Calculated properties

With PET-OMat-S (machine-learned potential), we obtain for ordered CsMg0.5Cd0.5Sb (P-4m2, No. 115) a V/N of 37.8 Å³/atom.

Calculations on Sr3Al3Ge2NbO14 (P321, No. 150) with MS-B86bl yield a V/N of 13.6 Å³/atom.